DFT-r2SCAN run on Pd3Se2 (Cmcm), S substituting for Se (8-fold site), 1 in 12 finished: substitutional energy = 0.22 eV
DFT-PBEsol run on In2AsSb (P4/nmm), S substituting for As, 1 in 8 finished: substitutional energy = -0.37 eV
MACE-MPA-0 (machine-learned potential) run on monoclinic ordered LiSn0.5Ge0.5S2 (Cm), Ga incorporated on the Ge sublattice (GaGe), 1 in 4 finished: substitutional energy = -0.50 eV
DFT-PBEsol run on CdGa4P4S (Cm), Hg substituting for Ga (site 2 of 4), 1 in 12 finished: substitutional energy = 1.89 eV
vdW-DF2 run on triclinic CaSc2Zr3N6 (P-1), Bi incorporated on the Zr sublattice (BiZr) (site 2 of 2), 1 in 9 (remark: doubtful: it includes the strain energy of another functional's geometry) finished: substitutional energy = 6.50 eV
DFT (LDA) run on β-gallium sesquiselenide, Sc incorporated on the Ga sublattice (ScGa) (site 2 of 2), 1 in 20 (remark: doubtful: it includes the strain energy of another functional's geometry) finished: substitutional energy = -1.67 eV
DFT (LDA) run on Rb2KNbO4 (I-42m), Ba substituting for K, 1 in 4 (remark: doubtful: it includes the strain energy of another functional's geometry) finished: substitutional energy = -0.34 eV
SOGGA run on hexagonal Ag6InSb (P-6m2), Cu incorporated on the Ag sublattice (CuAg) (site 1 of 2), 1 in 18 (remark: doubtful) finished: substitutional energy = 0.31 eV
DFT (LDA) run on MgCd3Se4 (P-43m), P substituting for Se, 1 in 16 (remark: doubtful: it includes the strain energy of another functional's geometry) finished: substitutional energy = 2.25 eV
DFT-PBEsol run on hexagonal Y5Si3 (P63/mcm), Li incorporated on the Si sublattice (LiSi), 1 in 12 finished: substitutional energy = 2.89 eV
DFT-PBEsol run on orthorhombic WAlO4 (Cmmm), Au incorporated on the W sublattice (AuW), 1 in 4 finished: substitutional energy = 6.30 eV
optB88-vdW run on pyrite-type magnesium dioxide, Bi incorporated on the Mg sublattice (BiMg), 1 in 16 (remark: doubtful: it includes the strain energy of another functional's geometry) finished: substitutional energy = 5.14 eV
AM05 run on tetragonal HfNi2Si2 (I4/mmm), Ge incorporated on the Si sublattice (GeSi), 1 in 18 (remark: doubtful: it includes the strain energy of another functional's geometry) finished: substitutional energy = 0.80 eV
DFT-PBEsol run on Cd3S2Te (Fdd2), Cl substituting for S (site 3 of 3), 1 in 8 finished: substitutional energy = 0.59 eV
DFT-PBEsol run on BaNiGe (Pnma), Si substituting for Ge, 1 in 8 finished: substitutional energy = 0.05 eV
DFT-r2SCAN run on tetragonal Pt3Al (P4/mbm), As incorporated on the Al sublattice (AsAl), 1 in 8 finished: substitutional energy = 2.56 eV
r²SCAN+rVV10 run on tetragonal WCoPt2 (I4/mmm), Zr incorporated on the W sublattice (ZrW), 1 in 9 finished: substitutional energy = -2.89 eV
PET-OMat-S+D3(BJ) (machine-learned potential) run on monoclinic MgHg3Zn2S6 (Cm), Se incorporated on the S sublattice (SeS) (next to 2 Hg and 2 Zn), 1 in 18 finished: substitutional energy = 0.27 eV
DFT-HSE06 run on tetragonal TiCuSn4 (P4/mcc), W incorporated on the Ti sublattice (WTi), 1 in 4 (remark: doubtful: it includes the strain energy of another functional's geometry) finished: substitutional energy = 0.83 eV
DFT-PBEsol run on TiAu4 (C2/m), Pd substituting for Ti, 1 in 6 finished: substitutional energy = 1.34 eV
DFT-HSE06 run on orthorhombic Ba2TiSnO6 (Amm2), La incorporated on the Ba sublattice (LaBa), 1 in 6 (remark: doubtful: it includes the strain energy of another functional's geometry) finished: substitutional energy = -0.29 eV
mBEEF run on MoPt2-type WPt2, Zr incorporated on the W sublattice (ZrW), 1 in 9 (remark: doubtful: it includes the strain energy of another functional's geometry) finished: substitutional energy = -2.04 eV
DFT-HSE06 run on kyanite (Al2SiO5), Ru incorporated on the Si sublattice (RuSi) (site 1 of 2), 1 in 4 (remark: doubtful: it includes the strain energy of another functional's geometry) finished: substitutional energy = 8.27 eV
MACE-MPA-0 (machine-learned potential) run on trigonal InSiTe3 (P-31m), Fe incorporated on the In sublattice (FeIn), 1 in 6 (remark: doubtful: it includes the strain energy of another functional's geometry) finished: substitutional energy = 1.33 eV
DFT-PBEsol run on tetragonal Ca4Sn2N (I41/amd), P incorporated on the N sublattice (PN), 1 in 4 finished: substitutional energy = 0.93 eV
optB88-vdW run on YNiAl5 (P4/mmm), Hf substituting for Y, 1 in 4 (remark: doubtful: it includes the strain energy of another functional's geometry) finished: substitutional energy = 0.41 eV
AM05 run on tetragonal In2AlTe4 (I-42m), Bi incorporated on the In sublattice (BiIn), 1 in 8 (remark: doubtful: it includes the strain energy of another functional's geometry) finished: substitutional energy = 0.64 eV
DFT-PBEsol run on triclinic Au3Ag7 (P-1), In incorporated on the Au sublattice (InAu) (next to 10 Ag and 2 Au), 1 in 9 (remark: doubtful) finished: substitutional energy = -0.13 eV
DFT-r2SCAN run on γ-Nb4N3 (I4/mmm), Li substituting for Nb (5-fold site), 1 in 20 finished: substitutional energy = 0.05 eV
DFT-HSE06 run on Ga3Al4BN8 (Cm), In substituting for Ga (site 2 of 2), 1 in 12 finished: substitutional energy = 2.13 eV
MS2 run on pyrite-type GeN2 (Pa-3), Br substituting for Ge, 1 in 8 (remark: doubtful: it includes the strain energy of another functional's geometry) finished: substitutional energy = 8.71 eV
BEEF-vdW run on trigonal Pb5SnTe6 (P-3m1), In incorporated on the Pb sublattice (InPb) (site 1 of 3), 1 in 15 (remark: doubtful: it includes the strain energy of another functional's geometry) finished: substitutional energy = 0.52 eV